DFT results

compound & symmetry & system & method & Seebeck coefficient calculated with AMSET at 600 K and an electron concentration of 10¹⁹ cm⁻³ [μV/K] & maximum n-type power factor at 600 K (AMSET) [μW/(cm K²)] & maximum n-type power factor along the best axis at 600 K (AMSET) [μW/(cm K²)] & ratio of the maximum n-type power factor along the best axis to the worst-axis power factor at the same carrier concentration (AMSET, 600 K) & zT_max (n-type, 600 K, assumed κ$_{lat}$) \\
\hline
TlCuZrSe$_{3}$ & #63 & temperature: 600, bands: hse06, carriers: electrons, doping: 19 & AMSET without the carriers' screening of phonons (r²SCAN's bands fitted to HSE06's, with spin-orbit coupling) & -478 & 13.6 & 39.6 & 61.0 & 0.57 \\